Calculated properties

hybrid DFT (HSE06) predicts that a Fe-on-Al substitution in 2H-AlN (charge 0, spin 5/2, about C3v symmetry, nucleus: Al with 4 N at 1.88 to 1.90 Å, 3.09 Å from the atom with the most spin, mean of 3 alike) has a quadrupole coupling eQVzz/h of ²⁷Al of 1.72 MHz, a field-gradient asymmetry η of 0.02, a net spin on the atom (in its Voronoi cell) of 0.008 electrons, a net s spin on the atom (in its PAW sphere) of 0.001 electrons, a net p spin on the atom (in its PAW sphere) of 0.003 electrons and a net d spin on the atom (in its PAW sphere) of 0.002 electrons.

PBEsol on HSE06 geometries predicts that the complex formed by an Al-on-Si substitution and a B-on-Si substitution in HfSiO₄ [I4₁/amd] (charge -1, spin 1/2, about Cs symmetry, nucleus: Al with 4 O at 1.72 to 1.73 Å, part of the defect, 3.2 Å from the atom with the most spin) has a quadrupole coupling eQVzz/h of ²⁷Al of -9.14 MHz and a net spin on the atom (in its Voronoi cell) of -0.001 electrons.

r2SCAN on HSE06 geometries predicts that the complex formed by a Cl-on-O substitution and a Mg-on-Al substitution in corundum (Al₂O₃) (charge +1, spin 1/2, about C1 symmetry, nucleus: Al with 6 O at 1.86 to 1.96 Å, 1.96 Å from the atom with the most spin) (remark: this charge is never the stable one) has a quadrupole coupling eQVzz/h of ²⁷Al of 3.38 MHz and a net spin on the atom (in its Voronoi cell) of -0.005 electrons.

PBEsol on HSE06 geometries gives the complex formed by an Al-on-Hf substitution and a Sc-on-Hf substitution in ferroelectric orthorhombic HfO₂ (charge -1, spin 1/2, about C1 symmetry, nucleus: Al with 6 O at 1.91 to 2.03 Å, part of the defect, 1.91 Å from the atom with the most spin) (remark: this charge is never the stable one; the electron may be partly the host's own) a quadrupole coupling eQVzz/h of ²⁷Al of -4.58 MHz and a net spin on the atom (in its Voronoi cell) of -0.007 electrons.